Computed values

Formula  System  Method  Remark  Result
an O vacancy with added N near the interface of amorphous HfO2 on amorphous In3GaZn2O8  0.1 Å into the amorphous HfO2 from interface 1  TASK  one site in one model; the same calculation in HSE06 missed its lab check  Et − Ev (+1/-1), a-In3GaZn2O8 0.87 eV
O vacancy next to 2 substitutional N on 2 neighboring O sites, near the interface of amorphous Al2O3 on amorphous In3GaZn2O8  0.4 Å into the amorphous In3GaZn2O8 from interface 1  HISS  one site in one model; a metastable level in HSE06; the glass itself may hold the carrier; an unsure charge correction; the same calculation in HSE06 missed its lab check  Et − Ev (+4/+3), a-In3GaZn2O8 2.65 eV